Computed values

When Ni2In3Au5Ag2 (space group Imm2) is calculated with r²SCAN (remark: doubtful: the cell and its end members may not have kept one structure), the ΔH_mix relative to NiAu4Ag (P4/mmm) and NiIn4Ag (P4/mmm) is -95.46 meV per atom.